Os₂NBr₈ [P1̄, No. 2]
functional: r2SCAN+rVV10
electron effective mass along an axis tilted 13 degrees from [11̄0]: 3.6 m_e
electron effective mass along an axis tilted 15 degrees from [111̄]: 11 m_e
electron effective mass along an axis tilted 14 degrees from [111]: 15 m_e

K₃GaSe₃ [C2/m, No. 12]
functional: r2SCAN+rVV10
electron effective mass along an axis tilted 20 degrees from [101]: 0.27 m_e
electron mass parallel to the b-axis: 0.31 m_e
electron effective mass along an axis tilted 13 degrees from [101̄]: 0.35 m_e

cotunnite SrF₂
functional: r2SCAN meta-GGA
electron effective mass along a: 0.48 m_e
electron mass parallel to the b-axis: 0.50 m_e
electron effective mass along the c axis: 0.53 m_e

orthorhombic Cu₈GeS₆
functional: r2SCAN meta-GGA
electron effective mass along a: 0.30 m_e
electron effective mass along the c axis: 0.30 m_e
electron mass parallel to the b-axis: 0.32 m_e